{"formula": "AlN, layered hexagonal, buckling suppressed by constraint, cation-site dopants Sr (8.33%) and Si (8.33%)", "case": "0 GPa, Al40Sr4Si4N48 quasirandom supercell, single configuration", "xc": "r2SCAN+rVV10", "effective CN of Al": 4.3, "mean interatomic distance from Al to its bonded neighbors [angstrom]": 1.950, "effective CN of Sr": 4.9, "mean interatomic distance from Sr to its bonded neighbors [angstrom]": 2.304, "effective CN of Si": 4.8, "mean interatomic distance from Si to its bonded neighbors [angstrom]": 1.871}
{"formula": "AlN, layered hexagonal, buckling suppressed by constraint, cation-site dopants Mg (8.33%) and Sn (8.33%)", "case": "0 GPa, Al40Mg4Sn4N48 quasirandom supercell, single configuration", "xc": "r2SCAN+rVV10", "effective CN of Al": 4.5, "mean interatomic distance from Al to its bonded neighbors [angstrom]": 1.949, "effective CN of Mg": 4.8, "mean interatomic distance from Mg to its bonded neighbors [angstrom]": 2.081, "effective CN of Sn": 4.8, "mean interatomic distance from Sn to its bonded neighbors [angstrom]": 2.070}